First-principles data

EAM (force field) predicts that Ta2NiMo6 (C2/m) (remark: without LO-TO splitting) has a maximum zone-center phonon frequency (no LO-TO splitting) of 251 1/cm.
MACE-MPA-0 (machine-learned potential) predicts that AlGa3Te6 (R-3) (remark: without LO-TO splitting) has a maximum zone-center phonon frequency (no LO-TO splitting) of 220 1/cm.
HSE06 hybrid DFT predicts that SrTiH4 (R-3m) (at 8 GPa) (remark: without LO-TO splitting) has a maximum zone-center phonon frequency (no LO-TO splitting) of 1680 1/cm.
MACE-MPA-0 (machine-learned potential) gives Ti2Rh2MgZn (C2/m) (remark: without LO-TO splitting) a maximum zone-center phonon frequency (no LO-TO splitting) of 348 1/cm.
GGA-PBEsol predicts that Ag7Au (C2/m) (remark: without LO-TO splitting) has a maximum zone-center phonon frequency (no LO-TO splitting) of 176 1/cm.
PET-OMat-S+D3(BJ) (machine-learned potential) predicts that In2B2Al3Sb7 (R3m) (remark: without LO-TO splitting) has a maximum zone-center phonon frequency (no LO-TO splitting) of 532 1/cm.
GGA-PBEsol gives Rb2CaMgAs2 (P-4m2) (remark: without LO-TO splitting) a maximum zone-center phonon frequency (no LO-TO splitting) of 247 1/cm.
SevenNet-l3i5 (machine-learned potential) gives Fe4Ir3Ni (I4/mmm) (remark: not the ground state; doubtful: it relaxed to a cell whose proportions differ from the given one's by over 8%; without LO-TO splitting) a maximum zone-center phonon frequency (no LO-TO splitting) of 261 1/cm.
GGA-PBEsol predicts that CaCu2Al (R-3m) (remark: without LO-TO splitting) has a maximum zone-center phonon frequency (no LO-TO splitting) of 342 1/cm.
GGA-PBEsol predicts that RbGaBiH (P3m1) (remark: without LO-TO splitting) has a maximum zone-center phonon frequency (no LO-TO splitting) of 1527 1/cm.
PET-OMat-S (machine-learned potential) predicts that La2Rh4FeSb3 (P-4m2) (remark: without LO-TO splitting) has a maximum zone-center phonon frequency (no LO-TO splitting) of 232 1/cm.
PET-OMat-S (machine-learned potential) predicts that Nb2Fe3Al (P4/mmm) (remark: without LO-TO splitting) has a maximum zone-center phonon frequency (no LO-TO splitting) of 359 1/cm.